DFT results

[transition-state theory on ωB97M-V//r2SCAN+rVV10] methylated amorphous SiO2 with 2.8 × 10¹⁴ Si-CH3/cm² and 1.4 × 10¹⁴ OH/cm² (SiOCH model), reaction triazole → C2H2N3* + H* (by N-H scission, opening one of the surface's Si-O bonds; triazole = 1,2,4-triazole), 1.45 nm² cell, gas at 10 Pa (remark: r2SCAN+rVV10 missed its lab check on sticking probabilities; one patch of a glass that a learned potential made; the product can fall back, so it assumes a further step that takes 1 s; the slab may have a lower form; with estimated vibrations): log10(r_net / s⁻¹) per site at 150 °C, competing reactions neglected = -20.5, log10(r_net / s⁻¹) per site at 250 °C, competing reactions neglected = -19.3, log10(r_net / s⁻¹) per site at 350 °C, competing reactions neglected = -18.4, log10(r_net / s⁻¹) per site at 450 °C, competing reactions neglected = -17.8